| Formula | Space group | System | Method | Remark | Result | measured |
|---|---|---|---|---|---|---|
| InGaAlAs3 | No. 156 | - | PBEsol+D3(BJ) | doubtful: the gap is so narrow that the bands may be crossed or inverted | computed minimum direct band gap 0.109 eV | - |
| rhombohedral Al4C3 | R-3m | +3.6% biaxial strain in the (11-20) plane | PBE | doubtful | m_e* 0.32 m₀ | - |
| AgBiCl4 | - | sheet, +4% uniaxial strain along a shortest lattice vector | PBE | - | EA 5.1 eV | - |
| Fe2CoNi2 | No. 107 | - | EAM (force field) | doubtful: it relaxed to a cell whose proportions differ from the given one's by over 8%; without LO-TO splitting | top zone-centre optical mode 276 cm⁻¹ | - |
| CuAu-I GaAlAs2 | - | - | MACE-MPA-0 (machine-learned potential) | - | atomic volume 24 A^3/atom | - |
| SnSi3Ge4 | No. 24 | - | PET-MAD-S 1.6 (machine-learned potential) | - | atomic volume 23 A^3/atom | - |
| TaHf5C4Si2 | No. 164 | - | PET-OMat-S (machine-learned potential) | - | G_VRH 117.8 GPa; VRH Young's modulus 292.8 GPa; C11 330.3 GPa; C12 105.6 GPa; C13 123.3 GPa; C33 340.9 GPa | - |
| ZrSiO4 | No. 216 | - | r2SCAN | - | E_f -3.2 eV atom⁻¹ | ZrSiO4 (zircon, I41/amd): formation enthalpy = -2023.8 kJ/mol (298 K) |